Simulation summary

Formula; Symmetry; Case; Method; Remark; Formation energy E_f [eV]
triclinic Cu3Pt5; No. 1; neutral Va_Pt (site 4 of 5), Cu-rich limit, 24-atom supercell; GGA-PBEsol; -; 1.36
orthorhombic Al3GaP4; No. 38; neutral Va_Al (site 2 of 2), 32-atom supercell, referenced to the pure elements; PET-OMat-S (machine-learned potential); -; 5.09
cubic Laves phase Ir2Yb; -; neutral Yb_Ir, Ir-rich limit, 24-atom supercell; HSE; doubtful: it includes the strain energy of another functional's geometry; 2.85
YScCu; I4mm; neutral Y-on-Cu antisite, 27-atom cell, from the pure elements; GGA-PBEsol; -; 1.49